DFT results

When a Zn atom (neighbours O at 1.87, 1.91 and 1.93 Å; nearest metal Zn at 2.79 Å; 2.8 Å from the defect) at an O vacancy (charge +2; the missing O was bonded to 4 Zn; nearest metals Zn at 2.0 Å, Zn at 2.4 Å, Zn at 2.8 Å, Zn at 2.8 Å and Zn at 3.1 Å) in amorphous In-Zn oxide (In:Zn = 1:2) is calculated with LAK on r2SCAN geometries (remark: such values missed their lab check; a learned potential made the glass; includes a lasting rearrangement of the glass), the ⁶⁷Zn quadrupolar coupling constant C_Q is 54.5 MHz and the quadrupole asymmetry parameter η is 0.04.
We ran LAK on r2SCAN geometries on a Zn atom (bonded to 5 O; 3.31 Å from the defect) at an O vacancy holding one H (charge -1; as H on metal; the missing O was bonded to 1 In, 1 Ga and 1 Zn; nearest metals Zn at 1.5 Å, In at 2.1 Å, Ga at 2.5 Å, Zn at 3.3 Å and Zn at 3.4 Å) in amorphous multicomponent oxide with In, Ga and Zn cations in a mole ratio of 5:1:3 (remark: such values missed their lab check; a learned potential made the glass; it may ionize in a larger cell; metals trap two of the electrons, and in HSE06 such forms are almost never as stable as charge +1) and found that its ⁶⁷Zn quadrupolar coupling constant C_Q is 18.6 MHz.
We ran DFT (r2SCAN) on a Zn atom (with a share of the trapped electrons; neighbours O at 1.92 and 2.15 Å; nearest metal Zn at 2.45 Å; 2.73 Å from the defect) at interstitial H (charge -1; as a hydroxyl; nearest metals Ga at 2.4 Å, Zn at 2.6 Å, Zn at 2.7 Å, Zn at 2.8 Å and Zn at 2.8 Å) in amorphous Ga-Zn oxide (Ga:Zn = 1:5) (remark: such values missed their lab check; a learned potential made the glass; metals trap two of the electrons, and in HSE06 such forms are almost never as stable as charge +1; includes a lasting rearrangement of the glass; the sign means little, as η is near 1) and found that its ⁶⁷Zn quadrupolar coupling constant C_Q is -38.2 MHz and its quadrupole asymmetry parameter η is 0.97.
When a Zn atom (bonded to 4 O at 1.91 to 2.09 Å) in amorphous Ga-Zn oxide (Ga:Zn = 1:1) (defect-free, quenched sample 3) is calculated with LAK on r2SCAN geometries (remark: such values missed their lab check; a learned potential made the glass; the sign means little, as η is near 1), the ⁶⁷Zn quadrupolar coupling constant C_Q is 23.4 MHz.